{"formula": "monoclinic Bi2Sb2Se3Te3", "sg": "Cm, #8", "case": "P = 1.5 GPa", "xc": "PBE+D3(BJ)", "remark": "without LO-TO splitting", "top zone-centre optical mode [cm^-1]": 177}